First-principles data

(100)-oriented rutile germanium oxide surface (No. 136), d_slab = 4.4 Å; HSE06@PBE; E_vac − E_VBM: 9.96 eV
(110)-oriented indium monoantimonide-I surface, d_slab = 18.8 Å; DFT (PBE); E_vac − E_VBM: 4.49 eV; vs experimental value: ionisation energy = 4.77 eV (single crystal, (110) face, 300 K, p-type, 5e14 cm-3, photoelectric emission)
(100)-oriented barium metatantalate surface (No. 55), d_slab = 12.2 Å; DFT (PBEsol); E_vac − E_VBM: 5.87 eV
GeSSe, isolated sheet; r2SCAN meta-GGA (remark: doubtful); E_vac − E_VBM: 6.19 eV
(112̄0)-oriented ordered GaAs₀.₅Sb₀.₅ surface (No. 156), d_slab = 10.6 Å; HSE06+D4; E_vac − E_VBM: 5.13 eV
(001)-oriented rock salt aluminium nitride surface, d_slab = 4.0 Å; HSE06@PBE; E_vac − E_VBM: 5.77 eV; vs experimental value: AlN (P63mc): ionisation energy = 9.5 eV (air-exposed epitaxial film, unchanged after sputter and anneal, synchrotron ARUPS)
Bi₂Sb₂SeTe₅ (No. 6), isolated sheet, 1L; r2SCAN+D3(BJ) (remark: doubtful); E_vac − E_VBM: 5.33 eV
(110)-oriented rock salt sodium iodide surface, d_slab = 9.0 Å; DFT (PBEsol); E_vac − E_VBM: 5.70 eV; vs experimental value: NaI (Fm-3m): ionisation energy = 7.3 eV (photoemission threshold)
NbVO5 (Cm), (010) surface, 3.7 Å film; DFT (PBE); E_vac − E_VBM: 6.86 eV
(010)-oriented GaAlIn₃As₅ surface (No. 8), d_slab = 6.3 Å; DFT (PBE); E_vac − E_VBM: 5.00 eV
BiSbTe₃ (No. 11), isolated sheet, 1L; RPBE+D3; E_vac − E_VBM: 5.05 eV
(112̄0)-oriented ordered Sn₀.₂₅Si₀.₇₅ surface (No. 160), H-passivated thin film, t = 6.1 Å; r2SCAN meta-GGA; E_vac − E_VBM: 4.95 eV